First-principles data

compound; space group; case; functional; result
Sb4S3; Pnma; -; r²SCAN+D4; enthalpy of formation -0.2 eV atom⁻¹
RbSb; P212121; temperature: 600, bands: hse06, doping: 19; Boltzmann transport with scattering in proportion to the density of states (r²SCAN's bands fitted to HSE06's, with spin-orbit coupling); "n-type Seebeck coefficient S (10¹⁹ cm⁻³, 600 K, DOS-proportional scattering) -246 μV/K; S (p = 10¹⁹ cm⁻³, T = 600 K, 1/τ ∝ DOS) 400 μV/K"